DFT results

| Formula | System | Functional | Remark | Distance from B to its nearest bonded Cl neighbour [Å] | d_max(B–Cl) [Å] | Adsorbate–surface B–O bond length [Å] | Height above the topmost non-hydrogen atom of the adsorbate-free surface [Å] |
|---|---|---|---|---|---|---|---|
| dried amorphous SiO₂ substrate with exposed, strained silicon sites and 1.4 × 10¹⁴ free OH groups per cm² | B atom (in BCl2; bonded to 2 Cl, and to O of the surface) of reacted BCl3 (split into BCl2 (on O) and Cl (on Si)), at a coverage of 0.69/nm² | r²SCAN+rVV10 | one small patch, and a learned potential made the glass; the surface is metastable, as it has a lower form; other products may be lower | 1.75 | 1.77 | 1.33 | 0.1 |